threefold-coordinated Si atom bonded to two Si and one O, close to the HfO₂/Si(001) interface, 0.4 Å into the Si from interface 1, the upper (001) face of Si against HfO2, total charge 0, reaction: Si-H + NH3 → Si-NH2 + H2
functional: r2SCAN
remark: one path at one site in one model; the products have a lower arrangement; only H's modes are counted; not checked against measurements
ΔE_ZPE‡ (forward, H): -0.081 eV
zero-point energy correction to the forward activation energy, with deuterium: -0.057 eV
ZPVE correction to the reverse reaction barrier with H: 0.094 eV
ΔE_ZPE,rev (D): 0.066 eV
ZPE correction to the reaction energy (H): -0.175 eV
zero-point energy correction to the reaction energy, with deuterium: -0.124 eV

SiO₂ on Si₀.₇₅Ge₀.₂₅(110) coherently strained to Si, Si dangling bond (backed by three Si, a centre of the Pb family) near the interface, 0.9 Å into the Si0.75Ge0.25 from interface 1, total charge 0, reaction: Si-H + H′2 → Si-H′ + HH′
functional: r2SCAN
remark: one path at one site in one model; only H's modes are counted; the same calculation in HSE06 missed its lab check
ΔE_ZPE‡ (forward, H): -0.009 eV
zero-point energy correction to the forward activation energy, with deuterium: -0.006 eV
ZPVE correction to the reverse reaction barrier with H: -0.022 eV
ΔE_ZPE,rev (D): -0.016 eV
ZPE correction to the reaction energy (H): 0.013 eV
zero-point energy correction to the reaction energy, with deuterium: 0.009 eV